Computed values

At the PBEsol level, Hf$_4$NiGe (I422) shows a ρ$_{0λ}$ along c of 11.35 10⁻¹⁶ Ω m², a Poisson's ratio (Voigt–Reuss–Hill average) of 0.386, a longitudinal acoustic velocity (polycrystalline average) of 3.770 km/s, a transverse wave speed c$_T$ in a polycrystalline solid of 1.627 km/s and a Debye temperature derived from elastic moduli of 208.3 K.
At the PBEsol level, Ag$_2$Al$_2$SeS$_3$ (C2) shows an enthalpy of formation of -0.72 eV atom⁻¹.